First-principles data

formula, symmetry, system, functional, remark, result
C15b Laves phase MgCu4Sn, -, -, r²SCAN, -, lowest optical phonon at the zone centre (negative if imaginary) 78.56 cm⁻¹
Mo2CoB2, Immm, -0.5% equibiaxial strain in (001), PET-OMAD-S (machine-learned potential), -, lowest optical phonon at the zone centre (negative if imaginary) 212.6 cm⁻¹
Sn2GeSiO8, Cmmm, -, WC, doubtful: it includes the strain energy of another functional's geometry, formation energy -1.80 eV/atom
HfInSn, Cmcm, -, SevenNet-0 (machine-learned potential), without LO-TO splitting, highest zone-center phonon frequency 134 cm-1